Ba2TaSnO6 (P4/mmm), neutral Ba vacancy (site 2 of 3), 40-atom cell / DFT-PBEsol / average outward displacement of the defect's nearest neighbors: 0.029 angstrom / maximum host-atom displacement: 0.092 angstrom
indium gallium nitride (InGa2N3) (P6_3mc), zinc at the indium position, 1 out of 6 / RPBE (remark: doubtful: it includes the strain energy of another functional's geometry) / substitutional energy: 0.23 eV